According to RPBE//r2SCAN+rVV10, the etch step *NbF + *F → NbF2(g) (the Nb is an adatom, and takes F from the terrace) on Nb(110) with its terrace covered by 3.3 F per nm² (1.23 nm² surface cell) (remark: not checked against measurements; the open-shell product is less sure) has an energy to desorb the gaseous product of 3.45 eV. At the rev-vdW-DF2//r2SCAN+rVV10 level, the etch step *NH2 + *NH → *N + NH3(g) (NH3 forming from NH2 and a neighbouring NH; once the site has reacted with 3 HBr) on clean β-Mo$_{2}$N(001) (1.44 nm² surface cell) (remark: not checked against measurements; its electronic state is in doubt; other bonds change too; r2SCAN+rVV10's magnetism here may be an artefact; the surface is metastable, as it has a lower form) shows an energy to desorb the gaseous product of 1.05 eV.